Computed values

[PBE0-D3(BJ)//ωB97X-D3(BJ)] gas-phase dissociative ionization e⁻ + Mo(cod)(CO)2 → Mo(CO)2 + cod⁺ + 2 e⁻, cod: 1,5-cyclooctadiene (remark: not checked against measurements; a ground state's spin is unsure): thermochemical threshold at 0 K = 11.33 eV
[CCSD(T)//ωB97X-D3(BJ)] the gas-phase dissociative electron attachment e⁻ + SOCl2 → SOCl + Cl⁻ (remark: not checked against measurements): thermochemical threshold at 0 K = -1.39 eV
[PBE0-D3(BJ)//ωB97X-D3(BJ)] gas-phase dissociative electron attachment e⁻ + GaF3(SMe2) → GaF2(SMe2) + F⁻ (remark: not checked against measurements): thermochemical threshold at 0 K = 2.13 eV
[PBE0-D3(BJ)//ωB97X-D3(BJ)] gas-phase dissociative ionization e⁻ + Cu(NMe2) → Cu⁺ + NMe2 + 2 e⁻ (remark: not checked against measurements): thermochemical threshold at 0 K = 9.69 eV
[r2SCAN-D4//ωB97X-D3(BJ)] ionizing collision of an electron with a free CoH(CO)4 molecule producing Co(CO)4 + H⁺ + 2e (remark: not checked against measurements; the double hybrid and the other functionals disagree): thermochemical threshold at 0 K = 16.29 eV
[B2GP-PLYP-D3(BJ)//ωB97X-D3(BJ)] gas-phase dissociative ionization e⁻ + ZnCl(NEtMe) → Zn(NEtMe) + Cl⁺ + 2 e⁻ (remark: not checked against measurements): thermochemical threshold at 0 K = 17.45 eV
[B2GP-PLYP-D3(BJ)//ωB97X-D3(BJ)] gas-phase ion-pair formation e⁻ + GaH3(NCMe) → GaH3⁻ + MeCN⁺ + e⁻, NCMe: acetonitrile (remark: not checked against measurements): thermochemical threshold at 0 K = 12.46 eV
[B2GP-PLYP-D3(BJ)//ωB97X-D3(BJ)] F atom elimination from GaF2(OH) upon gas-phase electron capture to leave the GaF(OH)⁻ anion (remark: not checked against measurements): thermochemical threshold at 0 K = 2.80 eV
[ωB97M-V//ωB97X-D3(BJ)] the gas-phase dissociative ionization e⁻ + pyrimidine → C4H3N2 (SMILES [c]1cncnc1) + H⁺ + 2 e⁻: thermochemical threshold at 0 K = 18.38 eV
[r2SCAN-D4//ωB97X-D3(BJ)] ionizing collision of an electron with a free RuOBr3 molecule producing RuBr3 + O⁺ + 2e (remark: not checked against measurements): thermochemical threshold at 0 K = 18.27 eV
[B2GP-PLYP-D3(BJ)//ωB97X-D3(BJ)] gas-phase dissociative electron attachment e⁻ + c-Si5H10 → H9Si5 (SMILES [SiH]1[SiH2][SiH2][SiH2][SiH2]1) + H⁻, parent molecule: cyclopentasilane (remark: not checked against measurements): thermochemical threshold at 0 K = 3.04 eV
[PBE0-D3(BJ)//ωB97X-D3(BJ)] the gas-phase ion-pair formation e⁻ + AlHF → AlH⁺ + F⁻ + e⁻ (remark: not checked against measurements): thermochemical threshold at 0 K = 10.17 eV
[PBE0-D3(BJ)//ωB97X-D3(BJ)] dipolar dissociation (DD) channel e⁻ + Zn(GeH3)Cl → Cl⁻ + [Zn(GeH3)]⁺ + e⁻ (gas phase) (remark: not checked against measurements): thermochemical threshold at 0 K = 7.82 eV
[ωB97M-V//ωB97X-D3(BJ)] gas-phase ion-pair formation e⁻ + Hf(MeCp)Me → Hf(MeCp)⁺ + CH3⁻ + e⁻ (remark: not checked against measurements; spin-contaminated; a ground state's spin is unsure): thermochemical threshold at 0 K = 8.95 eV
[B2GP-PLYP-D3(BJ)//ωB97X-D3(BJ)] the gas-phase dissociative ionization e⁻ + Ir(Me-amd)(CO) → Ir(Me-amd)⁺ + CO + 2 e⁻, Me-amd: N,N'-dimethylacetamidinato (remark: not checked against measurements): thermochemical threshold at 0 K = 9.47 eV
[ωB97M-V//ωB97X-D3(BJ)] Cl atom elimination from IrCl2(NH2) upon gas-phase electron capture to leave the IrCl(NH2)⁻ anion (remark: not checked against measurements): thermochemical threshold at 0 K = 0.81 eV
[r2SCAN-D4//ωB97X-D3(BJ)] the gas-phase ion-pair formation e⁻ + RhCp(PH3) → RhCp⁻ + PH3⁺ + e⁻ (remark: not checked against measurements; a ground state's spin is unsure): thermochemical threshold at 0 K = 10.70 eV
[CCSD(T)//ωB97X-D3(BJ)] gas-phase dissociative electron attachment e⁻ + BMe(NH2) → B(NH2) + CH3⁻ (remark: not checked against measurements): thermochemical threshold at 0 K = 2.76 eV
[ωB97M-V//ωB97X-D3(BJ)] the gas-phase dissociative ionization e⁻ + MoCp(NO) → Mo(NO) + Cp⁺ + 2 e⁻ (remark: not checked against measurements; a ground state's spin is unsure; spin-contaminated): thermochemical threshold at 0 K = 11.95 eV
[B2GP-PLYP-D3(BJ)//ωB97X-D3(BJ)] the gas-phase ion-pair formation e⁻ + c-C5F8 → C5F7⁺ (SMILES F[C]1C(F)=C(F)C(F)(F)C1(F)F) + F⁻ + e⁻, parent molecule: octafluorocyclopentene (remark: not checked against measurements): thermochemical threshold at 0 K = 9.69 eV
[PBE0-D3(BJ)//ωB97X-D3(BJ)] the gas-phase dissociative electron attachment e⁻ + MoCl4 → MoCl3 + Cl⁻ (remark: not checked against measurements): thermochemical threshold at 0 K = -0.10 eV
[B2GP-PLYP-D3(BJ)//ωB97X-D3(BJ)] dissociation of an isolated CrS3 molecule into CrS2 and S⁻ upon capture of a free electron (remark: not checked against measurements; an electronic state is unsure): thermochemical threshold at 0 K = 1.74 eV
[CCSD(T)//ωB97X-D3(BJ)] dipolar dissociation (DD) channel e⁻ + RhBr4 → Br⁻ + [RhBr3]⁺ + e⁻ (gas phase) (remark: not checked against measurements; a ground state's spin is unsure): thermochemical threshold at 0 K = 7.78 eV
[CCSD(T)//ωB97X-D3(BJ)] gas-phase dissociative ionization e⁻ + SiMe2(NH2) → SiMe(NH2)⁺ + CH3 + 2 e⁻ (remark: not checked against measurements): thermochemical threshold at 0 K = 10.00 eV